With transition-state theory with Eckart tunneling on CCSD(T)//ωB97X-D3(BJ), we obtain for MoH(O)₂F + SiH₄ → MoH₂(O)₂ + SiH₃F (gas-phase ligand exchange) (remark: not checked against measurements; its basis overbinds saddles with such heavy atoms, so the barrier is probably too low) a log10 of the rate constant in cm³ molecule⁻¹ s⁻¹ (100 °C, high-pressure limit) of -22.0, a log10 of the rate constant in cm³ molecule⁻¹ s⁻¹ (200 °C, high-pressure limit) of -20.1, a log10 of the rate constant in cm³ molecule⁻¹ s⁻¹ (300 °C, high-pressure limit) of -18.9 and a log10 of the rate constant in cm³ molecule⁻¹ s⁻¹ (400 °C, high-pressure limit) of -18.0.

Calculations on a C atom (in C2H6Al; bonded to 3 H and Al; one of 2 alike) of the adsorbed product of the step O-H* + AlMe3 → O-AlMe2* + CH4 on dimerized Ge(100) (2×1) fully covered by OH/H pairs, one per dimer, with the OH groups in line along one side of the row (adsorbed at a surface density of 0.78 × 10¹⁴ per cm²) with r²SCAN ΔSCF on r²SCAN+rVV10 geometries (remark: not checked against measurements; the product may have lower forms) yield a core-level C 1s binding-energy shift (relative to C bonded to 3 H and Al in gaseous AlMe3) of -1.72 eV, an initial-state part of the C 1s shift (relative to C bonded to 3 H and Al in gaseous AlMe3) of -0.55 eV and a final-state (screening) part of the C 1s shift (relative to C bonded to 3 H and Al in gaseous AlMe3) of -1.17 eV.

Calculations on the etch step *IrO2 + *O → IrO3(g) (the Ir is an adatom, and takes O from the terrace) on Ir(111) bearing 8.8 terrace O per nm² (1.02 nm² supercell) with r²SCAN+rVV10 (remark: not checked against measurements; its electronic state is in doubt) yield a reaction energy (to the adsorbed products, before desorption) of -0.10 eV and a reaction energy (to the adsorbed product in its lowest form found) of -0.40 eV.

Calculations on the band of the W-O stretch of O bonded to Hf and three W (the 2nd highest in wavenumber of 3 such; one mode per cell) at the reacting site after the step HfCl4 → HfCl3* + Cl* on W(110) with 0.5 ML O in threefold hollows, (2×1) (1.1 nm² surface cell) with rev-vdW-DF2 (remark: the product may have lower forms) yield a mean length of the stretching bonds of 2.092 Å.

With HSE06 hybrid DFT, we obtain for a Ti–Zr defect pair (Ti_Al–Zr_Al) in wurtzite AlN (P6₃mc) (charge 0, spin 1, about Cs symmetry, nucleus: Zr with 5 N at 2.03 to 2.70 Å, part of the defect, 2.81 Å from the atom with the most spin) (remark: the ground state is unsure) a net spin on the atom (in its Voronoi cell) of 0.396 electrons, a net s spin on the atom (in its PAW sphere) of 0.022 electrons, a net p spin on the atom (in its PAW sphere) of 0.002 electrons, a net d spin on the atom (in its PAW sphere) of 0.240 electrons and a net f spin on the atom (in its PAW sphere) of 0.002 electrons.

With HSE06 hybrid DFT, we obtain for a normal Al-O bond in the near-interface region of Al₂O₃ on As-terminated In₀.₅Ga₀.₅As(001) (1.0 Å into the amorphous Al2O3 from interface 1, the upper As-terminated (001) face of In0.5Ga0.5As against Al2O3, total charge 0, reaction: Al-O + HCl → Al-Cl + H-O) (remark: one path at one site in one model; the bonds that change differ from those named; an end point may not be fully relaxed; more than one step, with one saddle converged; not checked against measurements) an energy of the transition state relative to the neutral site alone and HCl in the gas of 2.25 eV.

With r²SCAN-D4//ωB97X-D3(BJ), we obtain for the gas-phase ligand exchange Cu(acac)2 + SiH(CH3)3 → CuH(acac) + Si(CH3)3(OC(CH3)(CHC(CH3)(O))) (acac: acetylacetonate) (remark: not checked against measurements; the saddle lies below the separated products) an activation enthalpy at 298 K (from separated reactants, doublet path) of 90.7 kJ/mol.

Calculations on a Cl atom (in Cl3Zr; bonded to Zr; one of 2 alike) of the adsorbed product of the step O-H* + ZrCl4 → O-ZrCl3* + HCl on a-HfO₂ with OH coverage of 6.7 nm⁻² (adsorbed at a surface density of 0.84 × 10¹⁴ per cm²) with PBEsol ΔSCF on r²SCAN+rVV10 geometries (remark: its lab check passed, but had no case like this; one small patch, and a learned potential made the glass; the product may have lower forms) yield a core-level Cl 2p3/2 binding energy (from the vacuum level of the adsorbate-free surface, calibrated to one measured line) of 203.05 eV.

With DD-PBE0 on HSE06 geometries, we obtain for a Zn-for-Ge substitution in argutite (GeO₂) (charge 0, spin 1, about Cs symmetry, nucleus: O with 2 Ge at 1.83 Å and 1 Zn at 1.98 Å, 2.81 Å from the atom with the most spin, mean of 2 alike) an isotropic ¹⁷O hyperfine coupling a of -9.42 MHz, an axial ¹⁷O hyperfine coupling b (A∥ = a + 2b) of -5.47 MHz, a quadrupole coupling eQVzz/h of ¹⁷O of 7.65 MHz and a net spin on the atom (in its Voronoi cell) of 0.068 electrons.

With r²SCAN molecular dynamics, we obtain for the recoil ejection of Al from the surface of O-modified Al(111) (4.8 O nm⁻² added to the bare surface) (outward normal kick of 6.754 eV, Al site with 8 Al-Al and 2 Al-O bonds to the surface, 0.70 Å down from the uppermost atom, 0.83 nm² surface cell at 0 K, one trajectory) a rise of the Al (at 66.42 fs) of 3.55 Å, a rise of the Al (at 83.76 fs) of 4.06 Å, a rise of the Al (at 104.76 fs) of 4.54 Å and a rise of the Al (at 128.76 fs) of 5.01 Å.

Calculations on silicon-doped InSb (F-43m) with a dopant concentration of 9.0×10²⁰ atoms/cm³ (6.25% of the antimony replaced) (periodic dopant array, charge state q = 0, cell fixed to the undoped r2SCAN+rVV10 lattice, no SOC) with LAK on r²SCAN geometries (remark: not checked against measurements) yield a shift of the valence band edge on doping (aligned at the host's cores) of 0.081 eV, a spectral weight kept by the valence band edge of 99 %, a share of the valence band edge on Si of 3.0 %, a shift of the conduction band edge on doping (aligned at the host's cores) of 0.081 eV, a spectral weight kept by the conduction band edge of 99 % and a share of the conduction band edge on Si of 2.5 %.

With LAK on r²SCAN geometries, we obtain for c-SrTiO₃:W (Pm-3m) with W_Ti on 6.25% of Ti sites, 1.0×10²¹ cm⁻³ (regularly spaced neutral dopants, constrained to the pristine r2SCAN cell, no SO coupling) (remark: not checked against measurements) a shift on doping of the lowest level into which the conduction band edge splits of -0.044 eV, a spectral weight of the lowest level into which the conduction band edge splits of 82 %, a shift on doping of the second-lowest level into which the conduction band edge splits of 0.202 eV and a spectral weight of the second-lowest level into which the conduction band edge splits of 16 %.

Calculations on a Pt-for-Ga substitution in CuAu-type InGaAs₂ (In and Ga in alternate (001) planes (the real alloy is mostly random), charge -1, atom: In with 4 As at 2.63 to 2.65 Å, 4.1 Å from the defect) with r2SCAN meta-GGA yield a Bader charge of In (ground state) of 0.69 e and a change in the Bader charge of In (from the perfect crystal) of -0.02 e.

With G0W0@r²SCAN + r²SCAN relaxation energies, we obtain for Ru at an interstitial site in cubic Sc₂O₃ (remark: a lower state may be missing; less sure for a partly filled d or f shell; the host's gap may be too narrow; not converged with the cell's size; not checked against measurements) a transition level above valence band (+2/+1) of 4.12 eV and a transition level above valence band (+1/0) of 4.67 eV.

With HSE06 ΔSCF on r²SCAN+rVV10 geometries, we obtain for a C atom (in a molecule with no bond to the surface; bonded to 3 H and C; one of 12 alike) of intact adsorbed Hf(OtBu)4 on Si₃N₄(0001) (β phase, NH₂: 6.0 nm⁻², NH: 6.0 nm⁻²) (adsorbed at a surface density of 0.67 × 10¹⁴ per cm²) (remark: not checked against measurements) a core-level C 1s binding-energy shift (relative to C bonded to 3 H and C in gaseous Hf(OtBu)4) of -0.69 eV.

With r²SCAN+rVV10, we obtain for SiH₂Cl₂ on fluorine-treated hexagonal La₂O₃(0001), F density 15.0 nm⁻² (non-dissociative adsorption, θ = 0.83 nm⁻²) (remark: not checked against measurements; one of several forms of this termination; the surface is metastable, as it has a lower form) an adsorption energy (negative if bound) of -0.60 eV.